Simulation summary

clean (110) surface of InP, F atom (bonded to In of the surface) of reacted NF3 (split into N (on In and P), 2 × F (on P) and F (on In)), coverage 0.68 per nm² by r2SCAN+rVV10 (remark: other products may be lower) → F–In(surf) bond length 1.99 Å, Δz above the uppermost heavy atom of the adsorbate-free surface 1.1 Å